Calculated properties

Calculations on HfO<sub>2</sub>(100) (P4<sub>2</sub>/nmc)/Zn<sub>2</sub>SnO<sub>4</sub>(010) (Imma) [spinel (110)], coincidence cell 3 with r2SCAN+rVV10 yield a work of separation of 2.73 J/m², a closest atomic contact across the interface of 2.01 Å and an interface dipole of -1.33 eV.
With r2SCAN, we obtain for Mg2 N1 Sb3 Sn2 [C2] an enthalpy of formation of -0.2 eV atom⁻¹.